Calculated properties

AgTiF6 [C2] | DFT-r2SCAN (remark: the magnetic order is undecided) | magnetic moment: 0.12 μB per atom
LaOs2Si2 [I4/mmm] | DFT-r2SCAN | magnetic moment: 0.00 μB per atom